C atom at a Σ9 [11̄0] asymmetric tilt boundary with (111)/(1̄1̄5) boundary planes in fcc Cu, one segregated atom for every 1.00 nm² of boundary by r2SCAN (remark: not checked against measurements) => surface binding energy of the solute relative to an interstitial site in bulk Cu, negative for binding, at the most stable site on either fracture surface -1.04 eV
amorphous InGaZnO4 (cooled at 3 K/ps), O atom (bonded to 1 Ga and 3 Zn; 3.21 Å from the defect) at an O vacancy (charge 0; the missing O was bonded to 1 In, 1 Ga and 2 Zn; nearest metals In at 1.5 Å, Ga at 1.8 Å, Zn at 2.2 Å, Zn at 2.7 Å and Ga at 3.5 Å) by r2SCAN (remark: not checked against measurements; a learned potential made the glass; includes a lasting rearrangement of the glass; with the core hole its sign may differ) => O 1s binding energy shift without final-state effects, relative to the O average in the defect-free film -0.09 eV, initial-state contribution to the O 1s binding energy shift, referenced to the same atom with no defect present 0.04 eV